Computed values

Q: What does HISS give for a-La2O3/a-HfO2 interface with a nearby oxygen vacancy (0.5 Å into the amorphous HfO2 from interface 1) (remark: one site in one model; the glass itself may hold the carrier; the same calculation in HSE06 missed its lab check)?
A: The thermodynamic transition level ε(0/-1) relative to the valence band maximum of amorphous La2O3 is 4.89 eV and the thermodynamic transition level ε(-1/-2) relative to the valence band maximum of amorphous La2O3 is 5.00 eV.

Q: What does HISS give for V_O with NH added, near the amorphous La2O3/amorphous SiO2 interface (0.5 Å into the amorphous La2O3 from interface 1) (remark: one site in one model; a metastable level in HSE06; the passivant doesn't stay bonded at the defect; its depth differs with its charge; the same calculation in HSE06 missed its lab check)?
A: The thermodynamic transition level ε(+2/+1) relative to the valence band maximum of amorphous La2O3 is 2.77 eV.